MnCu3Au3 (P63/m, hexagonal)
functional: r²SCAN
Mn-site V_zz: 1.09 ×10²¹ V/m²
η_Q(Mn): 0.00
Mn quadrupolar coupling magnitude: 8.66 MHz
highest-frequency Mn NQR line: 2.60 MHz
Cu-site V_zz: -1.94 ×10²¹ V/m²
η_Q(Cu): 0.03

RbK2Pb2F7 (C2/m, monoclinic)
functional: r²SCAN
calculated band gap: 4.33 eV

NdMgNi4H4 (Pmn21, orthorhombic)
functional: r²SCAN
E_form: -0.29 eV atom⁻¹

Rb5TlF6 (C2/m)
functional: r²SCAN
energy offset between the first and second valence bands: 1.19 eV

BaMg4Zn9 (I4/mcm, tetragonal)
functional: r²SCAN
volume: 18.3 Å^3/atom

UCo3B2 (P6/mmm, hexagonal)
functional: r²SCAN
per-atom electron population of the occupied B(2p) states: 2.5
barycentre of the filled part of the B 2p band referenced to the Fermi energy: -4.26 eV

Cu4Ag3 (C2/m, monoclinic)
functional: r²SCAN
⟨q_Bader⟩(Cu): 0.04 e
⟨q_Bader⟩(Ag): -0.05 e

Ba3PdSn2O9 (P-3m1, trigonal)
functional: r2SCAN shifted to the HSE06 gap
long-wavelength refractive index: 2.40
electronic dielectric constant: 5.76
n at 589 nm: 2.71
long-wavelength birefringence: 0.014
Δn at 589 nm: 0.023
direct optical absorption onset E_onset at 1 μm⁻¹: 1.90 eV

YbPdTl (P-62m, hexagonal)
functional: r²SCAN
shortest Pd–Tl bond length: 2.83 angstrom
shortest Yb–Pd bond length: 3.06 angstrom

Ba2Au4Sn3Bi (P-4m2)
functional: r²SCAN
⟨q_Bader⟩(Ba): 1.34 e
⟨q_Bader⟩(Au): -0.92 e
⟨q_Bader⟩(Sn): 0.30 e
⟨q_Bader⟩(Bi): 0.11 e

Zr2V3Si4 (P21/c, monoclinic)
functional: r²SCAN
electronic density of states at the Fermi level N(E_F): 0.47 per eV per atom

SrCuAl (C2/m, monoclinic)
functional: r²SCAN
remark: metallic, and in good metals electrons carry most of the heat
bulk-to-shear modulus ratio: 1.60
P-wave velocity V_P: 4.04 km s⁻¹
shear wave velocity: 2.36 km s⁻¹
average sound velocity: 2.62 km s⁻¹
Debye characteristic temperature: 269 K
κ_ph,min: 0.58 W/(m·K)

Ti9Fe2Ru18B8 (P4/mbm, tetragonal)
functional: r²SCAN
per-atom electron population of the occupied Ti(3d) states: 2.7
barycentre of the filled part of the Ti 3d band referenced to the Fermi energy: -2.19 eV
per-atom electron population of the occupied Fe(3d) states: 6.4
barycentre of the filled part of the Fe 3d band referenced to the Fermi energy: -3.57 eV
per-atom electron population of the occupied Ru(4d) states: 7.3
barycentre of the filled part of the Ru 4d band referenced to the Fermi energy: -2.86 eV

Ti5Zn2C3 (R-3m, rhombohedral)
functional: r²SCAN
product of resistivity and electron mean free path along the least favourable axis: 72.9 ×10⁻¹⁶ Ω m²

Cs5Re3S7 (Cm)
functional: r2SCAN+rVV10
shortest Re–S bond length: 2.39 angstrom
shortest Cs–S bond length: 3.29 angstrom

CsWCl6 (C2/c)
functional: r2SCAN+U+rVV10
Cs-site V_zz: -2.51 ×10²¹ V/m²
η_Q(Cs): 0.31
Cs quadrupolar coupling magnitude: 0.208 MHz
highest-frequency Cs NQR line: 0.044 MHz
W-site V_zz: 28.8 ×10²¹ V/m²
η_Q(W): 0.58

SrTa2V2O11 (Cm, monoclinic)
functional: r²SCAN
E_form: -2.97 eV atom⁻¹

MgPd4Al3 (P4/mmm, tetragonal)
functional: r²SCAN
C11: 246 GPa
C12: 78.3 GPa
C13: 132 GPa
C33: 180 GPa
C44: 83.0 GPa
C66: 30.3 GPa

cubic Li3Bi
functional: r²SCAN
volume: 18.8 Å^3/atom

CaPdAl (Imma, orthorhombic)
functional: r²SCAN
spectral width of the hyperbolic regime: 0.00 eV
⟨ε_2^inter⟩ (800–2500 nm): 35

ZrTa3Co2 (Fmm2, orthorhombic)
functional: r²SCAN
per-atom electron population of the occupied Zr(4d) states: 3.2
barycentre of the filled part of the Zr 4d band referenced to the Fermi energy: -2.15 eV
per-atom electron population of the occupied Ta(5d) states: 4.0
barycentre of the filled part of the Ta 5d band referenced to the Fermi energy: -2.10 eV
per-atom electron population of the occupied Co(3d) states: 7.9
barycentre of the filled part of the Co 3d band referenced to the Fermi energy: -2.09 eV

Ca2TaMoO6 (P21/c, monoclinic)
functional: r2SCAN+U
Mo-projected spin moment magnitude from a calculation with spin-orbit coupling: 1.70 Bohr magnetons

DyAuSn (P63mc, hexagonal), Sn-119 Mossbauer data
functional: r²SCAN
Sn isomer shift δ (vs. CaSnO3 or SnO2): 1.68 mm/s
Sn quadrupole splitting: -0.72 mm/s
Sn-site V_zz: 8.67 ×10²¹ V/m²
η_Q(Sn): 0.00

CoNi2Rh (Ama2)
functional: r²SCAN
μ_0M_s: 1.16 T
spin polarization P at the Fermi energy: -71 %